alpha-quartz SiO2, Ag at the Si position, total spin moment of 1 μB in the 0 charge state and 0 μB in the -1 charge state by HISS (remark: a lower electronic state was found; one vibration describes it poorly; such values missed their lab check) => electron–phonon coupling strength (Huang–Rhys factor) in charge state 0, from the geometry of charge state -1 65, accepting-mode phonon energy ħΩ for charge state 0, along the 0/-1 configuration coordinate 17 meV, electron–phonon coupling strength (Huang–Rhys factor) in charge state -1, from the geometry of charge state 0 85, accepting-mode phonon energy ħΩ for charge state -1, along the 0/-1 configuration coordinate 21 meV, full width at half maximum of the emission band at 0 K for electron capture at charge 0 0.51 eV, emission FWHM at 0 K for hole capture in charge state -1 0.50 eV
amorphous In-Zn oxide (In:Zn = 2:1), In atom (bonded to 5 O; to 6 O without the defect; 2.46 Å from the defect) at an O vacancy holding one H (charge -1; as H on metal; the missing O was bonded to 4 In; nearest metals In at 2.0 Å, In at 2.2 Å, In at 2.3 Å, In at 2.6 Å and Zn at 3.5 Å) by r²SCAN (remark: not checked against measurements; a learned potential made the glass; it may ionize in a larger cell; metals trap two of the electrons, and in HSE06 such forms are almost never as stable as charge +1; without the cell's charged background, about 0.2 eV higher per unit of positive charge; with the core hole its sign may differ) => ΔE_B(In 1s, initial state) with respect to the pristine-film In average 0.10 eV, defect-induced initial-state shift in the In 1s binding energy of the same atom 0.08 eV
initially bare GaAs(110), after adsorbing 26.6 O per nm², removal of one surface atom as Ga(g), 1.35 nm² cell by RPBE//r²SCAN+rVV10 (remark: not checked against measurements; a rebuilt layer, which a real surface needn't reach; an upper bound) => removal energy of the most easily removed site found, with surface species providing any ligands 5.98 eV
beta-Ga2O3, complex formed by C at the O position and Ca at the Ga position, charge 0, spin 1/2, on the O site with 3 Ga at a mean 1.91 Å and the Ga site with 6 O at a mean 2.00 Å, about C1 symmetry, nucleus: Ca with 5 O at 2.16 to 2.34 Å and 1 C at 2.58 Å, part of the defect, 2.58 Å from the atom with the most spin by r²SCAN on HSE06 geometries => ⁴³Ca nuclear quadrupole coupling constant -5.41 MHz, spin density integrated over the atom's Voronoi cell 0.038 electrons
Mo2N in I41/amd, isolated 0.85 nm thick (100) slab, 4-monolayer film, J ∥ [010], 300 K by r²SCAN (remark: not checked against measurements) => ballistic electrical conductance per unit transverse length 5.90 G₀/nm, ballistic Landauer conductance per cross-sectional area G/A 0.538 ×10¹⁵ S/m², Sharvin conductance per unit area relative to the bulk value 0.583, electrical conductivity normalized to the bulk value for the same constant relaxation time 0.544
Zr–O bond cleavage in Zr(OH)2F-OZr(OH)3 (a cluster model of ZrO2) by OH⁻ in aqueous solution, 3 extra explicit H2O, [etchant] = 1 M, hydrolysis pathway by ωB97M-V/C-PCM//B3LYP-D4 (remark: this method missed its lab check; includes the metal's uptake of water; the metal may hold too few waters; forms with a further bridge, which can be much lower, were left out) => G_rel of the reactant complex (RC) at 25 °C, with the infinitely separated reactants set to zero -196.1 kJ mol⁻¹, G(TS) − ΣG(isolated reactants) for Zr–O bond cleavage at 25 °C -137.3 kJ mol⁻¹
gaseous MoOCl(OEt), name: chloro(ethoxo)oxomolybdenum by G0W0@ωB97X-D3(BJ)//ωB97X-D3(BJ) (remark: not checked against measurements) => binding energy of the occupied level numbered 13 from the HOMO, degenerate sets counted once 15.5 eV, binding energy of the occupied level numbered 14 from the HOMO, degenerate sets counted once 16.7 eV, binding energy of the occupied level numbered 15 from the HOMO, degenerate sets counted once 16.8 eV, binding energy of the occupied level numbered 16 from the HOMO, degenerate sets counted once 21.1 eV, binding energy of the occupied level numbered 17 from the HOMO, degenerate sets counted once 24.1 eV, binding energy of the occupied level numbered 18 from the HOMO, degenerate sets counted once 24.6 eV
ordered ZnSe0.25S0.75 in P-43m, F interstitial, alloy with ordered site occupancies by r²SCAN with HSE06 band edges (remark: a lower state may be missing; the host's gap may be too narrow) => E(+1/−1) - E_VBM 0.34 eV, E_CBM - E(+1/−1) 2.69 eV
amorphous In-Ga-Zn-O (In:Ga:Zn = 3:2:1), In atom (neighbours O at 2.13, 2.13, 2.14, 2.16, 2.17 and 2.35 Å; nearest metal Ga at 2.98 Å; 2.5 Å from the defect) at interstitial H (charge +1; as a hydroxyl; nearest metals In at 2.5 Å, In at 2.5 Å, In at 2.6 Å, In at 3.1 Å and Ga at 3.3 Å) by HSE06 on r²SCAN geometries (remark: such values missed their lab check, which had only other elements; a learned potential made the glass) => QCC C_Q for In-115 192 MHz, quadrupole asymmetry parameter η 0.25
wurtzite AlN in P63mc, complex formed by Ca at the Al position and Mg at the Al position, charge 0, spin 1, about Cs symmetry, nucleus: N with 2 Al at 1.87 Å, 1 Mg at 2.06 Å and 1 Ca at 2.25 Å, 3.77 Å from the atom with the most spin by r²SCAN on HSE06 geometries (remark: the ground state is unsure) => quadrupolar coupling constant C_Q for nitrogen-14 5.17 MHz, spin density integrated over the atom's Voronoi cell 0.693 electrons
SiH3N(CH3)2 adsorbed on the Si-terminated Mo3Si(110) surface pre-covered by 5.9 I nm⁻², surface cell area 1.35 nm² by RPBE//rev-vdW-DF2 (remark: a rough estimate, and no saddle; the path's top lies elsewhere) => energy barrier for the molecule to penetrate the adlayer, relative to the gas phase 2.33 eV
Sc in place of one Ti atom 4.7 Å below the Si-terminated C54-TiSi2(111) surface, axes a < b < c by r²SCAN+rVV10 on rescaled rev-vdW-DF2 geometries (remark: the same calculation in rev-vdW-DF2 missed its lab check on pure metals; the clean surface is partly reconstructed) => substitutional energy of Sc at the Ti site (μ_Sc and μ_Ti from the pure solids) 0.78 eV